Calculated properties

[BLYP] AgSn (space group #63): density of states within about 0.2 eV of the Fermi level = 0.360 states/eV per atom, Drude plasma energy (mean over directions) = 7.444 eV, resistivity times mean free path, ρλ (mean over directions) = 10.66 10⁻¹⁶ Ω m²